Simulation summary

When ilmenite-type manganese metagermanate is calculated with PBE+U, the energy of formation is -2.03 eV per atom.

We ran DFT-r2SCAN on Mn₅O₈ in R3̄m and found that its energy of formation is -2.06 eV per atom.

When LiLa₂RuO₆ in R3̄ is calculated with r2SCAN+rVV10, the energy of formation is -2.76 eV per atom.

When LiMgCuSi in F4̄3m is calculated with DFT-PBE, the energy of formation is -0.13 eV per atom.

We ran DFT-r2SCAN on LuB2C in P4/mbm and found that its energy of formation is -0.39 eV per atom.

We ran DFT-r2SCAN on Hf₂Zr₃O₁₀ in I4/mmm and found that its energy of formation is -3.70 eV per atom.

Experiment gives MgCN2 (R-3m) a formation enthalpy of -61 kcal/mol (298 K). When MgCN2 in Pnma is calculated with DFT-r2SCAN, the energy of formation is -0.72 eV per atom.

When antiperovskite Y₃AlC is calculated with DFT-r2SCAN, the energy of formation is -0.53 eV per atom.

We ran DFT-r2SCAN on FeCr₃S₆ in P31m and found that its energy of formation is -0.88 eV per atom.

When TlNbO₄ in C2/c is calculated with r2SCAN+rVV10, the energy of formation is -2.05 eV per atom.

We ran DFT-r2SCAN on ZnMn₄S₅ in Imm2 and found that its energy of formation is -1.08 eV per atom.

Measurements on Te (amorphous) find a formation enthalpy of 2.7 kcal/mol (298 K, relative to crystalline Te). When Te (tellurium) in Immm is calculated with DFT-PBE, the energy of formation is 0.09 eV per atom.

When LiNiFeO₃ in C2 is calculated with r2SCAN+U, the energy of formation is -1.70 eV per atom.

When Ca₂TiTcO₆ in P2₁/c is calculated with DFT-r2SCAN, the energy of formation is -2.94 eV per atom.

We ran DFT-r2SCAN on K₇Gd₄Cu₄Mo₈O₄₀ in P1 and found that its energy of formation is -2.21 eV per atom.

We ran r2SCAN+U on Cs2Co2O5 in Cm and found that its energy of formation is -1.21 eV per atom.

When Cs₂CuO₂ in Immm is calculated with r2SCAN+rVV10, the energy of formation is -1.03 eV per atom.

When BaRh₂Pb₂ in I4/mmm is calculated with DFT-r2SCAN, the energy of formation is -0.41 eV per atom.

When Ni₃PtZn₄ in I4/mmm is calculated with DFT-r2SCAN, the energy of formation is -0.35 eV per atom.

We ran r2SCAN+U on Hf₂VF₁₀ in Pmmm and found that its energy of formation is -3.76 eV per atom.

We ran DFT-r2SCAN on Cr₅ReSi₂ in P4̄m2 and found that its energy of formation is -0.17 eV per atom.

When CsTlAgF₆ in I4̄m2 is calculated with DFT-r2SCAN, the energy of formation is -2.00 eV per atom.

When Sr2AlOsO6 in Cmmm is calculated with DFT-r2SCAN, the energy of formation is -2.59 eV per atom.

We ran r2SCAN+U on Be₂MnO₃ in Cc and found that its energy of formation is -2.61 eV per atom.

We ran r2SCAN+rVV10 on K2Ag2SnS4 in Fddd and found that its energy of formation is -0.78 eV per atom.

When Ba₂Zn₃As₂O₂ in I4/mmm is calculated with r2SCAN+rVV10, the energy of formation is -1.50 eV per atom.

When SrEuSe₂ in R3̄m is calculated with r2SCAN+rVV10, the energy of formation is -2.36 eV per atom.

We ran r2SCAN+U on MnPdF6 in I4/m and found that its energy of formation is -2.11 eV per atom.

When TiSbI₃Cl₄ in P6₃mc is calculated with r2SCAN+D4, the energy of formation is -1.19 eV per atom.

We ran r2SCAN+rVV10 on Mg5Po3Te2 in Cmc21 and found that its energy of formation is -0.83 eV per atom.

We ran r2SCAN+rVV10 on Cu3(SeO3)2Cl2 in C2/m and found that its energy of formation is -0.82 eV per atom.

When Tm₂CoPa₄O₁₄ in C2/m is calculated with r2SCAN+U, the energy of formation is -3.81 eV per atom.